DFT results

- Sn substituting for Se in free-standing monolayer 2H-MoSe₂: hybrid DFT (HSE06) (remark: not checked against measurements) formation energy when neutral (from α-Sn and solid Se) 2.78 eV
- single V atom substituted for W in free-standing monolayer 2H-WS₂: hybrid DFT (HSE06) (remark: a hybrid suits the metal reservoir poorly; not checked against measurements) formation energy for q = 0, chemical potentials from bcc V and bcc W 0.04 eV
- substitutional vanadium (V_W) in free-standing ML 2H-WSe₂ at 2% tensile biaxial strain: rev-vdW-DF2 (remark: a lower bound, as the guest's own compounds aren't counted; not checked against measurements) E_f (q = 0, W-rich, μ_V = μ(bcc V)) -0.20 eV, E_f (q = 0, Se-rich, μ_V = μ(bcc V)) -1.65 eV
- O on an outer site of S in free-standing monolayer TiS3: r2SCAN+rVV10 (remark: a lower bound, as the guest's own compounds aren't counted; not checked against measurements) neutral-state formation energy, Ti-rich, relative to O₂ gas for O -2.81 eV, neutral-state formation energy, S-rich, relative to O₂ gas for O -1.32 eV
- substitutional defect Mn_Zr in an unsupported 1T-ZrSe₂ sheet one monolayer thick: rev-vdW-DF2 (remark: a lower bound, as the guest's own compounds aren't counted; not checked against measurements) formation energy of the neutral defect (Zr-rich, Mn from α-Mn) 3.30 eV, formation energy of the neutral defect (Se-rich, Mn from α-Mn) -0.60 eV
- single SH-for-Se substitution in freestanding 1L InSe: hybrid DFT (HSE06) (remark: depends on the cell's size; a lower bound, as the guest's own compounds aren't counted; not checked against measurements) formation energy when neutral (In-rich, with S from α-S and H from H2 gas) 0.21 eV, formation energy when neutral (Se-rich, with S from α-S and H from H2 gas) 1.50 eV
- intralayer S interstitial in free-standing monolayer 2H-MoS₂: hybrid DFT (HSE06) (remark: the same atoms are lower as another defect; not checked against measurements) charge-neutral formation energy, α-S reference 6.61 eV, E^f(q = 0) at the Mo-rich limit 8.07 eV, E^f(q = 0) at the S-rich limit 6.61 eV
- Co at the Pd site of monolayer PdSe₂ in the pentagonal phase (free-standing): rev-vdW-DF2 (remark: a lower bound, as the guest's own compounds aren't counted; not checked against measurements) E^f[D^0] at the Se-rich limit, with hcp Co as the Co reservoir 0.45 eV, E^f[D^0] at the Pd-rich limit, with hcp Co as the Co reservoir 0.83 eV